SevenNet-l3i5 (machine-learned potential) gives V2Cu5Pd [P-4m2, tetragonal] a bulk modulus of 143 GPa.

SevenNet-0 (machine-learned potential) gives Mn2RhN [P-6m2, hexagonal] a bulk modulus of 309 GPa.

SevenNet-0 (machine-learned potential) predicts that Y2CoMnCSi2 [Cm, monoclinic] has a bulk modulus of 121 GPa.

PBEsol predicts that Mg2Pb2P3As [C2] (on the lattice of Mg2Sn2P3As) has a bulk modulus of 63 GPa.

PET-OMAD-S (machine-learned potential) predicts that Zr2TiCN2 [P3m1, trigonal] has a bulk modulus of 236 GPa.

PET-OMat-S (machine-learned potential) predicts that K2InH5 [P4/mmm, tetragonal] has a bulk modulus of 15 GPa.

PET-MAD-S 1.6 (machine-learned potential) predicts that Mo4Ru5Ag [C2/m, monoclinic] has a bulk modulus of 237 GPa.

PBEsol predicts that CoAl2 [Fm-3m] has a bulk modulus of 126 GPa.